crystal & space group & case & theory & remark & result \\
\hline
rhombohedral Bi$_{3}$SbTe$_{6}$ & R-3m, #166 & C interstitial defect, ordered alloy & HSE06 & a lower state may be missing; a charge may not be stable; a further charge may be stable; this method missed its lab check & most positive thermodynamically stable charge state 4 e \\
stibnite antimony trisulfide & Pnma, #62 & Zn on the Sb site, 4c site, 6-fold coordinated by sulfur, average site–S distance 2.84 Å & HSE06 & not checked against measurements & most positive thermodynamically stable charge state 1 e; q$_{min}$ (lowest stable charge state) -1 e \\
cubic Al$_{4}$Sb$_{3}$As & P-43m, #215 & Ca on the Al site, ordered alloy & r²SCAN+rVV10 with HSE06 band edges & this method missed its lab check & most positive thermodynamically stable charge state 0.00 e; q$_{min}$ (lowest stable charge state) -1 e \\
Al7BN8 & Cm & interstitial Pt, an ordered alloy & r²SCAN with HSE06 band edges & a further charge may be stable; a lower state may be missing & most positive thermodynamically stable charge state 4 e; q$_{min}$ (lowest stable charge state) -2 e \\